Simulation summary

compound, symmetry, theory, result
Hf2ZrNi2Rh2As4, Pm, r2SCAN, ρλ product along the least favorable axis 54.3 ×10⁻¹⁶ Ω m²
tetragonal Mn4 Pd15 Ti1, P4/mmm, r2SCAN, N(EF) 0.68 per eV per atom
ScCrRu4Ga2, P4/mmm, r2SCAN, imaginary part of the interband dielectric function at 0.5 eV 25; imaginary part of the interband dielectric function at 0.75 eV 28; imaginary part of the interband dielectric function at 1 eV 29; imaginary part of the interband dielectric function at 1.25 eV 47; imaginary part of the interband dielectric function at 1.5 eV 38; imaginary part of the interband dielectric function at 2 eV 28
rhombohedral Sb1 Se3 Sn1, R3m, r²SCAN+rVV10, spectral width of the indefinite-permittivity range 0.00 eV; average interband ε₂ between 800 and 2500 nm 13
monoclinic Cs1 Se3 Te1, P2_1/c, r²SCAN+rVV10, elastic tensor component C44 15.0 GPa; elastic tensor component C55 9.8 GPa; elastic tensor component C66 7.2 GPa; elastic tensor component C15 5.2 GPa; elastic tensor component C25 0.0 GPa; elastic tensor component C35 -0.6 GPa
Pd2Bi5, C2/c, r²SCAN+rVV10, DOS at the Fermi level (SOC included) 0.40 per eV per atom
Hf4FeCo2, R-3m, r2SCAN, DOS at the Fermi level (SOC included) 0.57 per eV per atom; atomisation energy per atom including spin-orbit effects 5.58 eV per atom
orthorhombic As1 La4 P3, Cmmm, r²SCAN+rVV10, percentage of solar radiation absorbed by an opaque slab 66 %; T_vis of a 10 nm film 48 %; spectral width of the indefinite-permittivity range 0.00 eV; average interband ε₂ between 800 and 2500 nm 9.3